Relaxed structures from a DFT study of Au on B's site at the As core of the 30° Shockley partial in BAs (F-43m)

They can include metastable forms and reference structures, such as a clean host or a free molecule. Learned potentials proposed many of the starting structures, and made any amorphous part.

The defect in the dipole's cell (As288AuB287, charge -2), relaxed in r2SCAN:
576
Lattice="18.0959 -16.6167 0.8433 17.1672 16.6167 -0.6945 0 0 13.5337" pbc="T T T"
As 10.554 7.95 -0.264
B 12.528 8.637 -0.166
B 24.261 8.631 -0.219
B 14.586 3.109 -0.065
As 14.532 5.179 -0.116
As 20.399 5.178 -0.094
B 16.485 5.866 -0.093
B 22.337 5.875 -0.139
As 16.464 7.936 -0.103
As 22.32 7.935 -0.149
B 18.417 8.619 -0.099
As 12.543 10.72 -0.143
As 18.42 10.687 -0.072
B 14.519 11.398 -0.08
B 20.368 11.366 -0.093
As 18.511 2.415 -0.024
B 20.444 3.111 -0.049
As 20.393 13.428 -0.034
As 14.564 13.473 -0.008
B 16.535 14.166 0.019
B 10.964 -2.483 0.204
B 22.653 -2.405 0.223
B 9.073 -5.354 0.35
As 9.083 -3.348 0.309
As 24.709 -5.849 0.383
As 26.684 -3.014 0.424
As 7.096 -5.946 0.487
B 26.681 -5.125 0.474
B 5.165 -2.537 0.575
B 28.704 -2.372 0.78
As 5.24 -0.489 0.752
B 3.377 0.324 0.866
As 34.75 -0.356 0.992
B 32.84 0.353 1.031
As 3.583 2.416 1.052
As 28.848 -0.294 1.162
B 5.588 3.125 1.153
As 5.601 5.2 1.176
B 29.113 3.184 1.299
As 29.141 5.231 1.322
B 7.593 5.868 1.329
B 25.253 5.911 1.44
As 25.243 7.957 1.443
B 9.57 8.671 1.393
As 8.339 -0.672 1.478
As 9.654 2.363 1.5
As 27.179 2.522 1.488
As 11.572 5.178 1.496
As 23.322 5.195 1.539
As 13.519 7.949 1.542
As 21.434 2.423 1.644
B 11.612 3.096 1.555
B 23.359 3.129 1.582
As 17.472 5.176 1.609
B 13.534 5.87 1.556
B 19.418 5.866 1.599
As 19.397 7.932 1.588
B 15.482 8.631 1.585
B 21.345 8.621 1.557
As 15.492 10.706 1.613
As 21.345 10.684 1.577
B 17.453 11.39 1.631
B 10.037 0.303 1.714
B 21.532 0.351 1.727
As 15.58 2.414 1.654
B 17.522 3.106 1.655
As 17.49 13.465 1.697
B 19.447 14.153 1.691
As 13.775 -0.358 1.771
As 19.601 -0.347 1.757
As 25.394 -0.292 1.753
B 15.696 0.342 1.753
As 15.789 -14.173 1.864
B 17.749 -13.475 1.862
As 17.8 -11.403 1.917
B 19.764 -10.713 1.941
B 15.868 -7.944 1.944
As 15.853 -5.876 1.925
B 17.799 -5.183 1.919
As 11.924 -3.146 1.912
As 17.754 -3.113 1.865
B 13.849 -2.433 1.861
B 19.697 -2.418 1.867
B 13.916 -10.699 1.959
As 13.922 -8.637 1.97
As 19.781 -8.637 1.957
B 21.745 -7.945 2.002
As 10.028 -5.954 2.049
As 21.737 -5.868 1.978
B 11.954 -5.216 1.965
B 23.699 -5.169 2.039
As 23.665 -3.09 1.966
B 8.135 -2.636 1.975
B 25.617 -2.355 2.024
As 25.698 -8.653 2.143
B 10.033 -7.995 2.059
As 27.678 -5.849 2.21
B 6.125 -5.245 2.209
As 6.138 -3.183 2.246
B 27.163 0.571 2.176
B 29.664 -5.189 2.381
As 29.702 -3.11 2.456
B 31.704 -2.439 2.535
As 2.363 -0.366 2.531
B 0.448 0.345 2.562
As 31.892 -0.354 2.707
Au 6.594 0.136 2.777
B 30.019 0.35 2.784
As 30.078 2.452 2.932
As 6.616 2.586 2.895
B 28.171 5.922 3.034
B 8.619 3.122 3.105
B 26.207 3.288 3.139
As 8.622 5.193 3.063
As 26.208 5.291 3.13
As 10.57 7.977 3.121
B 10.579 5.897 3.153
B 22.344 5.876 3.244
As 22.323 7.938 3.234
B 24.269 8.628 3.165
B 12.537 8.655 3.22
As 12.547 10.733 3.244
As 12.624 2.406 3.295
As 24.325 2.46 3.278
B 14.576 3.105 3.322
B 20.45 3.109 3.334
As 14.527 5.178 3.269
As 20.404 5.178 3.289
B 16.481 5.865 3.291
As 16.462 7.935 3.281
B 18.415 8.62 3.285
As 18.419 10.688 3.311
B 14.52 11.405 3.309
B 20.366 11.369 3.29
B 12.776 0.334 3.446
B 18.615 0.344 3.442
B 24.359 0.37 3.391
As 18.515 2.415 3.359
As 20.381 13.432 3.357
As 14.561 13.479 3.383
B 16.531 14.169 3.411
As 18.703 -14.179 3.542
B 16.764 -2.422 3.543
As 10.863 -0.385 3.485
As 16.683 -0.349 3.459
As 22.475 -0.334 3.458
B 14.846 -13.464 3.582
B 20.684 -13.484 3.576
As 14.882 -11.396 3.632
As 20.739 -11.407 3.633
B 16.832 -10.707 3.617
As 16.845 -8.636 3.633
B 18.799 -7.946 3.642
As 18.785 -5.874 3.623
B 14.871 -5.188 3.614
B 20.739 -5.182 3.648
As 14.828 -3.119 3.563
As 20.694 -3.111 3.587
B 10.94 -2.461 3.6
B 22.64 -2.404 3.611
B 22.716 -10.72 3.705
As 11.007 -8.651 3.736
As 22.734 -8.637 3.713
B 12.947 -7.949 3.672
As 12.932 -5.887 3.654
B 9.046 -5.264 3.748
As 9.034 -3.213 3.71
B 24.709 -7.948 3.804
As 24.712 -5.852 3.766
As 26.7 -3.029 3.802
As 7.096 -5.932 3.872
B 26.688 -5.134 3.855
B 5.137 -2.491 4.037
B 27.224 0.566 4
B 28.732 -2.39 4.142
B 3.236 0.37 4.277
As 5.033 -0.436 4.446
As 34.734 -0.354 4.403
As 28.979 -0.317 4.422
B 32.815 0.351 4.442
As 3.552 2.442 4.422
B 5.567 3.173 4.534
B 29.132 3.192 4.648
As 5.589 5.225 4.593
As 27.212 2.515 4.717
As 29.147 5.236 4.694
B 7.591 5.867 4.714
As 25.242 7.966 4.848
B 9.569 8.672 4.78
As 9.63 2.382 4.869
B 11.598 3.095 4.944
As 11.566 5.178 4.879
As 23.32 5.199 4.932
B 13.53 5.868 4.942
B 25.252 5.918 4.853
As 13.518 7.947 4.926
B 21.342 8.622 4.94
As 25.521 -0.278 5.013
As 15.576 2.414 5.036
As 21.43 2.424 5.036
B 17.52 3.106 5.038
B 23.354 3.133 4.973
As 17.471 5.176 4.991
B 19.417 5.866 4.981
As 19.396 7.933 4.971
B 15.482 8.629 4.969
As 15.493 10.703 4.997
As 21.34 10.683 4.961
B 17.454 11.39 5.016
As 7.903 -0.499 5.087
B 9.788 0.312 5.116
B 15.684 0.342 5.132
B 21.513 0.351 5.135
As 17.489 13.463 5.085
B 19.438 14.164 5.079
B 13.839 -2.43 5.244
As 13.757 -0.356 5.152
As 19.59 -0.347 5.159
As 15.782 -14.174 5.255
B 17.744 -13.475 5.25
As 17.798 -11.403 5.302
B 13.92 -10.695 5.338
B 19.763 -10.711 5.324
As 19.782 -8.636 5.341
B 15.869 -7.943 5.327
As 15.852 -5.876 5.309
B 11.948 -5.205 5.348
B 17.797 -5.184 5.303
As 11.911 -3.136 5.298
As 17.751 -3.113 5.251
As 23.679 -3.079 5.344
B 19.693 -2.419 5.254
As 13.924 -8.634 5.353
B 10.026 -7.975 5.441
B 21.747 -7.942 5.388
As 10.016 -5.925 5.429
As 21.741 -5.864 5.361
B 23.707 -5.163 5.421
B 8.032 -2.515 5.413
B 25.643 -2.342 5.387
As 25.699 -8.653 5.533
As 27.675 -5.847 5.6
B 6.118 -5.254 5.596
As 6.115 -3.203 5.647
B 29.657 -5.183 5.771
As 29.689 -3.099 5.853
B 31.685 -2.432 5.928
As 2.314 -0.352 5.942
B 6.227 0.308 5.999
B 0.426 0.355 5.972
As 31.796 -0.341 6.124
B 29.848 0.383 6.205
As 6.528 2.384 6.214
As 30.029 2.464 6.321
B 28.177 5.909 6.412
B 8.569 3.022 6.488
B 26.269 3.117 6.51
As 8.575 5.135 6.45
As 26.244 5.199 6.504
B 10.553 5.854 6.538
As 10.553 7.951 6.505
B 24.262 8.646 6.55
B 22.338 5.879 6.628
As 22.321 7.942 6.618
B 12.527 8.637 6.602
As 12.543 10.72 6.625
B 24.51 0.383 6.739
As 12.618 2.404 6.675
As 18.509 2.415 6.743
As 24.348 2.442 6.653
B 14.571 3.103 6.705
B 20.444 3.112 6.718
As 14.526 5.177 6.653
As 20.399 5.18 6.673
B 16.482 5.866 6.675
As 16.465 7.938 6.665
B 18.42 8.626 6.669
As 18.427 10.699 6.696
B 14.518 11.398 6.689
B 20.379 11.389 6.675
As 20.407 13.464 6.738
As 16.665 -0.35 6.841
As 22.559 -0.335 6.817
B 12.739 0.329 6.811
B 18.593 0.343 6.827
As 14.562 13.473 6.762
B 16.531 14.167 6.792
As 18.701 -14.173 6.93
As 14.82 -3.119 6.945
B 16.756 -2.422 6.926
As 10.804 -0.375 6.851
B 14.823 -13.472 6.97
B 20.681 -13.471 6.96
As 14.874 -11.4 7.016
As 20.736 -11.397 7.022
B 16.828 -10.71 7.001
As 16.844 -8.638 7.016
B 18.799 -7.946 7.026
As 12.926 -5.887 7.035
As 18.788 -5.873 7.005
B 14.866 -5.189 6.997
B 20.743 -5.179 7.031
As 20.701 -3.106 6.967
B 10.915 -2.45 6.979
B 22.654 -2.405 6.99
B 22.709 -10.694 7.101
As 11.001 -8.652 7.114
As 22.73 -8.623 7.107
B 12.944 -7.952 7.053
B 9.04 -5.245 7.129
As 9.007 -3.193 7.098
B 24.708 -7.943 7.19
As 24.71 -5.848 7.152
B 26.682 -5.125 7.243
As 26.685 -3.014 7.193
As 7.092 -5.925 7.257
B 5.186 -2.463 7.4
B 28.704 -2.372 7.548
B 3.339 0.344 7.631
As 5.257 -0.367 7.65
As 34.73 -0.354 7.779
B 32.827 0.354 7.812
As 3.546 2.429 7.804
As 28.849 -0.295 7.93
B 5.556 3.107 7.896
As 5.595 5.189 7.952
B 29.114 3.182 8.064
As 29.141 5.23 8.084
B 7.583 5.854 8.097
B 25.254 5.912 8.204
As 25.243 7.959 8.206
B 9.566 8.663 8.162
As 9.634 2.353 8.264
As 27.18 2.522 8.254
B 11.596 3.085 8.327
B 23.359 3.13 8.347
As 11.561 5.166 8.264
As 23.323 5.195 8.304
B 13.527 5.865 8.325
As 13.515 7.944 8.309
B 21.343 8.623 8.323
As 21.344 10.686 8.345
As 15.573 2.412 8.419
As 21.435 2.423 8.409
B 17.518 3.104 8.421
As 17.47 5.175 8.375
B 19.417 5.866 8.365
As 19.397 7.933 8.355
B 15.481 8.63 8.353
As 15.492 10.706 8.381
B 17.455 11.394 8.399
As 13.732 -0.358 8.53
As 19.603 -0.347 8.519
As 25.395 -0.292 8.52
B 15.668 0.34 8.513
B 21.533 0.352 8.491
As 17.494 13.469 8.467
B 19.452 14.164 8.46
As 15.785 -14.172 8.635
B 17.744 -13.471 8.633
As 17.754 -3.113 8.629
B 13.83 -2.43 8.625
B 19.697 -2.418 8.631
As 8.012 -0.536 8.592
B 9.838 0.3 8.554
As 17.797 -11.4 8.687
B 13.916 -10.7 8.724
B 19.76 -10.709 8.711
As 13.923 -8.637 8.734
As 19.78 -8.635 8.727
B 15.869 -7.945 8.709
As 15.853 -5.877 8.689
As 21.735 -5.864 8.749
B 11.944 -5.203 8.729
B 17.799 -5.184 8.684
As 11.899 -3.134 8.674
As 23.665 -3.09 8.734
B 10.025 -7.973 8.819
B 21.742 -7.937 8.777
As 10.011 -5.918 8.808
B 23.699 -5.168 8.808
B 8.057 -2.534 8.835
B 25.617 -2.354 8.791
As 25.695 -8.662 8.914
B 27.163 0.57 8.943
As 27.675 -5.853 8.98
B 6.121 -5.251 8.981
As 6.133 -3.199 9.029
B 29.661 -5.192 9.149
As 29.7 -3.112 9.225
B 31.7 -2.44 9.305
As 2.375 -0.358 9.306
B 0.453 0.348 9.345
B 6.312 0.308 9.328
As 31.884 -0.355 9.483
B 30.014 0.35 9.557
As 6.545 2.377 9.591
As 30.078 2.452 9.7
As 8.577 5.133 9.833
B 28.171 5.919 9.791
B 8.574 3.023 9.867
B 26.207 3.287 9.904
As 26.209 5.29 9.893
B 10.553 5.852 9.921
As 10.552 7.951 9.889
B 24.271 8.618 9.928
As 24.325 2.46 10.044
As 14.525 5.175 10.035
B 22.344 5.873 10.009
As 16.464 7.937 10.047
As 22.324 7.934 9.999
B 12.526 8.638 9.987
As 12.54 10.723 10.011
As 12.621 2.396 10.061
As 18.516 2.414 10.123
B 14.573 3.101 10.088
B 20.451 3.109 10.099
As 20.404 5.177 10.055
B 16.481 5.865 10.058
B 18.419 8.625 10.051
As 18.427 10.697 10.078
B 14.516 11.4 10.076
B 20.38 11.384 10.057
As 20.412 13.457 10.12
As 16.687 -0.35 10.21
As 22.475 -0.334 10.223
B 12.758 0.324 10.22
B 18.617 0.344 10.199
B 24.358 0.371 10.157
As 14.559 13.476 10.15
B 16.532 14.167 10.178
As 18.701 -14.177 10.314
B 20.682 -13.482 10.347
As 14.829 -3.121 10.319
B 16.764 -2.422 10.303
As 10.825 -0.387 10.259
B 14.846 -13.464 10.352
As 14.881 -11.396 10.399
As 20.736 -11.408 10.405
B 16.831 -10.706 10.386
As 16.844 -8.636 10.401
B 12.948 -7.952 10.432
B 18.798 -7.945 10.411
As 12.933 -5.89 10.411
As 18.785 -5.873 10.39
B 14.872 -5.19 10.376
B 20.737 -5.177 10.416
As 20.693 -3.108 10.353
B 10.925 -2.461 10.374
B 22.639 -2.403 10.377
B 22.715 -10.727 10.474
As 11.008 -8.656 10.488
As 22.733 -8.64 10.483
As 24.711 -5.854 10.534
B 9.045 -5.263 10.529
As 9.018 -3.208 10.501
B 24.708 -7.951 10.572
As 7.099 -5.948 10.635
B 26.686 -5.136 10.623
As 26.698 -3.03 10.569
B 5.196 -2.48 10.768
B 27.22 0.567 10.768
B 28.729 -2.39 10.91
As 5.3 -0.391 10.957
B 3.385 0.334 11.01
As 34.74 -0.355 11.173
As 28.974 -0.317 11.192
B 32.818 0.351 11.214
As 3.561 2.422 11.188
B 5.567 3.097 11.281
As 5.6 5.182 11.337
B 29.131 3.193 11.414
As 27.21 2.515 11.484
As 29.146 5.236 11.457
B 7.586 5.851 11.481
B 9.565 8.663 11.547
As 9.628 2.349 11.648
As 11.561 5.163 11.647
B 25.252 5.911 11.618
As 25.244 7.955 11.611
B 11.6 3.079 11.708
B 23.353 3.131 11.739
As 23.32 5.195 11.698
B 13.527 5.862 11.707
B 19.418 5.864 11.746
As 13.515 7.941 11.692
As 19.396 7.929 11.737
B 15.481 8.627 11.735
B 21.342 8.614 11.705
As 21.34 10.673 11.727
As 25.518 -0.277 11.779
As 15.585 2.413 11.799
As 21.43 2.423 11.802
B 17.525 3.106 11.802
As 17.473 5.175 11.757
As 15.494 10.701 11.762
B 17.456 11.389 11.781
As 17.496 13.463 11.846
B 19.453 14.155 11.839
As 13.803 -0.36 11.893
As 19.59 -0.347 11.923
B 9.844 0.292 11.947
B 15.714 0.341 11.884
B 21.512 0.351 11.9
As 15.784 -14.173 12.025
B 17.748 -13.476 12.022
As 11.931 -3.151 12.048
As 17.751 -3.113 12.014
B 13.855 -2.435 12.003
B 19.693 -2.417 12.019
As 17.798 -11.403 12.071
B 13.919 -10.695 12.104
B 19.763 -10.714 12.096
As 13.923 -8.635 12.117
As 19.782 -8.637 12.109
B 15.868 -7.943 12.093
As 15.852 -5.876 12.074
As 21.739 -5.862 12.127
B 11.958 -5.221 12.108
B 17.797 -5.183 12.069
As 23.678 -3.078 12.111
B 10.037 -8.006 12.197
B 21.745 -7.94 12.153
As 10.035 -5.97 12.176
B 23.705 -5.162 12.187
B 8.061 -2.614 12.242
B 25.641 -2.341 12.154
As 25.695 -8.663 12.298
As 27.672 -5.852 12.365
B 6.122 -5.284 12.352
As 6.124 -3.245 12.398
B 29.655 -5.186 12.537
As 29.688 -3.101 12.619
As 8.079 -0.598 12.555
B 31.683 -2.433 12.694
As 2.393 -0.366 12.679
B 0.48 0.346 12.716
B 6.248 0.289 12.672
As 31.794 -0.341 12.889
B 29.847 0.385 12.972
As 6.54 2.365 12.993
As 30.028 2.466 13.088
As 8.577 5.132 13.219
B 28.179 5.901 13.179
B 8.58 3.017 13.258
B 26.268 3.116 13.278
As 26.243 5.198 13.272
B 10.555 5.852 13.304
As 12.641 2.406 13.439
As 24.346 2.442 13.42
B 24.508 0.383 13.506
As 10.988 -0.383 13.593
As 16.677 -0.351 13.606
As 22.556 -0.335 13.585
B 12.861 0.336 13.56
B 18.6 0.343 13.593
As 18.718 -14.179 13.697
B 14.823 -13.47 13.737
B 20.702 -13.489 13.738
As 14.829 -3.122 13.709
As 20.7 -3.105 13.734
B 16.763 -2.423 13.692
As 14.872 -11.399 13.783
As 20.744 -11.41 13.788
B 16.828 -10.709 13.769
As 16.843 -8.637 13.784
B 12.947 -7.957 13.82
B 18.798 -7.945 13.793
As 12.932 -5.894 13.801
As 18.786 -5.872 13.772
B 14.871 -5.191 13.763
B 20.742 -5.179 13.797
B 22.716 -10.712 13.851
As 11.006 -8.665 13.88
As 22.733 -8.633 13.86
B 24.708 -7.945 13.953
